With r²SCAN, we obtain for the F–Be complex (Fᵢ–Be(Ga)) in α-gallium mononitride (charge-state-specific ground-state geometry) (remark: the pair may not be bound; not checked against measurements) a transition level ε(-/2-) measured from the VBM of 1.68 eV, a pressure coefficient of the (-1/-2) charge transition level with respect to the valence band edge of 8 meV/GPa and a rate of change with pressure of EC − ET for the (-1/-2) level of 28 meV/GPa.
With HISS, we obtain for an Al vacancy (V(Al)) in theta-aluminum(III) oxide (Al site with 4 O ligands, mean bond length 1.77 Å, net spin moment 1 μB when the charge is -2 and 0 μB when it is -3) (remark: an unsure charge correction; this method missed its lab check) a transition level ε(2-/3-) measured from the VBM of 3.09 eV and a transition level ε(2-/3-) measured down from the CBM of 4.75 eV.
With DD-RSH-CAM, we obtain for a C-on-F substitution (C(F)) in alpha-aluminium trifluoride (#167) (remark: an unsure finite-size correction; the host's gap may be too wide) a transition level ε(5+/3+) measured from the VBM of 6.19 eV and a transition level ε(5+/3+) measured down from the CBM of 9.34 eV.
With DD-RSH-CAM + a hydrogenic model with r2SCAN's band mass, we obtain for a Ge-on-Bi substitution (Ge(Bi)) in tellurobismuthite (dibismuth tritelluride) (remark: spin-orbit coupling matters here, and is left out; this method missed its lab check) an acceptor ionization energy (0/-) of 0.00 eV and a transition level ε(0/-) measured down from the CBM of 0.70 eV.
With r2SCAN+rVV10 with HSE06 band edges, we obtain for Sb on Se's site in MgZnSe2 (P-4m2) (an ordered alloy) (remark: the host's gap may be too narrow; this method missed its lab check) a transition level ε(+/0) measured from the VBM of 0.62 eV, a donor ionization energy (+/0) of 2.33 eV, an acceptor ionization energy (0/-) of 1.61 eV and a transition level ε(0/-) measured down from the CBM of 1.33 eV.
With HISS, we obtain for B on Si's site next to Ge on Si's site in α-quartz SiO2 (P3221) (net spin 2 μB at charge +1 and 1 μB at charge 0, in a metastable form at charge 0) (remark: this method missed its lab check) a transition level ε(+/0) measured from the VBM of 0.53 eV and a donor ionization energy (+/0) of 8.44 eV.
Calculations on a Ni-on-Zn substitution (Ni(Zn)) in zinc-blende ZnS (#216) (charge-state-specific ground-state geometry) with HSE (remark: not checked against measurements) yield an acceptor ionization energy (0/-) of 2.34 eV, a pressure coefficient of the (0/-1) charge transition level with respect to the valence band edge of -16 meV/GPa and a rate of change with pressure of EC − ET for the (0/-1) level of 79 meV/GPa. In the lab, ZnS (phase not stated) shows a defect level above the valence band of 2.48 eV (for Ni, single acceptor (0/-)).
Calculations on the Sc–N complex (Sc(Hf)–N(O)) in ordered Hf₀.₅Zr₀.₅O₂ (#7) (ordered phase of the alloy, minimum-energy defect configuration at each q) with HSE (remark: its two charges lie on unlike sites or axes; not checked against measurements) yield a transition level ε(2+/+) measured from the VBM of 2.02 eV, a pressure coefficient of the (+2/+1) charge transition level with respect to the valence band edge of 4 meV/GPa and a rate of change with pressure of EC − ET for the (+2/+1) level of 7 meV/GPa.
Calculations on a Ru-on-Al substitution (Ru(Al)) in ordered In₀.₅Al₀.₅P (#115) with r2SCAN with HSE06 band edges (remark: less sure for a partly filled d or f shell) yield a transition level ε(+/0) measured from the VBM of 0.89 eV, a donor ionization energy (+/0) of 1.38 eV, an acceptor ionization energy (0/-) of 1.45 eV and a transition level ε(0/-) measured down from the CBM of 0.81 eV.
Calculations on W on Al's site in wurtzite AlN (P63mc) (net spin 1 μB at charge +2 and 2 μB at charge +1) with HISS (remark: this method missed its lab check) yield a transition level ε(2+/+) measured from the VBM of 2.60 eV and a transition level ε(2+/+) measured down from the CBM of 4.02 eV.
Calculations on the vacancy–B complex (V(Si)–B(C)) in 4H-carborundum (Si at the h site, C at the k site, total moment 1 μB for q = 0 and 2 μB for q = -1, metastable geometry for q = 0) with HISS (remark: the same atoms are lower as another defect; may be a broken-symmetry spin state; this method missed its lab check) yield an acceptor ionization energy (0/-) of 1.53 eV and a transition level ε(0/-) measured down from the CBM of 2.15 eV.
With HSE, we obtain for a Cd-on-Hf substitution (Cd(Hf)) in zircon-type hafnium(IV) silicate (remark: the host's gap may be too narrow) a transition level ε(0/2-) measured from the VBM of 1.01 eV and a transition level ε(0/2-) measured down from the CBM of 6.23 eV.
Calculations on the Nb–Ca complex (Nb(Zr)–Ca(Zr)) in m-zirconium(IV) oxide (charge-state-specific ground-state geometry) with HSE (remark: its two charges lie on unlike sites or axes; not checked against measurements) yield a transition level ε(-/2-) measured from the VBM of 4.26 eV, a pressure coefficient of the (-1/-2) charge transition level with respect to the valence band edge of 11 meV/GPa and a rate of change with pressure of EC − ET for the (-1/-2) level of -15 meV/GPa.
Calculations on the H–Ti complex (Hᵢ–Ti(Si)) in beta-trisilicon tetranitride (N↑ − N↓ equivalent to 1 μB at q = 0 and 0 μB at q = -1, higher-lying local minimum at q = 0) with r²SCAN (remark: this method missed its lab check) yield an acceptor ionization energy (0/-) of 1.06 eV and a transition level ε(0/-) measured down from the CBM of 3.93 eV.
With HISS, we obtain for the vacancy–Zn complex (V(Ga)–Zn(Ga)) in zinc-blende gallium monoarsenide (#216) (μ_tot(q = 0) = 2 μB, μ_tot(q = -1) = 1 μB) (remark: the same atoms are lower as another defect; it has rearranged away from the named sites; this method missed its lab check) an acceptor ionization energy (0/-) of 0.74 eV and a transition level ε(0/-) measured down from the CBM of 0.98 eV.
Calculations on an extra Rh atom in amorphous Al3O3N (mean over cells' lowest sites) with r2SCAN+rVV10 on r2SCAN geometries (remark: not checked against measurements; a learned potential made the glass) yield a transition level ε(3+/2+) measured from the VBM of 0.18 eV, a transition level ε(2+/+) measured from the VBM of 0.91 eV, a transition level ε(+/0) measured from the VBM of 2.17 eV and an acceptor ionization energy (0/-) of 2.45 eV.
With HSEsol, we obtain for the P–La complex (P(Si)–La(Zr)) in zirconium(IV) silicate (#141) (charge-state-specific ground-state geometry) (remark: not checked against measurements) a transition level ε(+/0) measured from the VBM of 0.21 eV, a pressure coefficient of the (+1/0) charge transition level with respect to the valence band edge of -5 meV/GPa and a rate of change with pressure of EC − ET for the (+1/0) level of 30 meV/GPa.
Calculations on a Pd-on-Pb substitution (Pd(Pb)) in B1 lead monosulfide with r2SCAN+rVV10 with HSE06 band edges (remark: spin-orbit coupling matters here, and is left out; less sure for a partly filled d or f shell; this method missed its lab check) yield a transition level ε(0/2-) measured from the VBM of 0.30 eV and a transition level ε(0/2-) measured down from the CBM of 0.51 eV.
Calculations on the vacancy–S complex (V(Ga)–S(O)) in β-gallium sesquioxide (4 O around the Ga site (mean 1.84 Å) and 3 Ga around the O site (mean 1.87 Å), M = 0 μ_B for charge +3, 1 μ_B for charge +2) with DD-r2SCAN (remark: it has rearranged away from the named sites; the same atoms are lower as another defect; one charge is never the lowest (negative U)) yield a transition level ε(3+/2+) measured from the VBM of 4.11 eV and a transition level ε(3+/2+) measured down from the CBM of 1.44 eV.
With HISS, we obtain for F on O's site next to Ti on Hf's site in monoclinic HfO2 (P21/c) (on the O site with 3 Hf neighbours at a mean 2.08 Å, net spin 1 μB at charge 0 and 2 μB at charge -1) (remark: this method missed its lab check) an acceptor ionization energy (0/-) of 5.46 eV and a transition level ε(0/-) measured down from the CBM of 1.12 eV.
Calculations on an Ti atom inserted into amorphous HfO₂ (average of the lowest-energy sites of the cells) with PBEsol on r2SCAN geometries (remark: not checked against measurements; a learned potential made the glass; an electronic state is unsure; this method may prefer other sites; charge or spin leaves the guest in some cells) yield a transition level ε(+/0) measured from the VBM of 3.27 eV.
Calculations on a pair of Cl-on-S defects facing each other across a suspended 2H-WS₂ monolayer with rev-vdW-DF2 (remark: such values missed their lab check) yield an acceptor ionization energy (0/-) of 1.84 eV, a transition level ε(0/-) measured down from the CBM of 0.02 eV and a CTL (0/-1) w.r.t. vacuum of -4.09 eV.
Calculations on P on Al's site in MgAl2O4 spinel (Fd-3m) with r2SCAN with HSE06 band edges (remark: the host's gap may be too narrow) yield a transition level ε(2+/0) measured from the VBM of 4.64 eV and a transition level ε(2+/0) measured down from the CBM of 2.54 eV.
With HSE06 on r2SCAN geometries, we obtain for an Ga atom inserted into amorphous Al₃O₃N (average of the lowest-energy sites of the cells) (remark: not checked against measurements; a learned potential made the glass) a transition level ε(3+/+) measured from the VBM of 2.18 eV.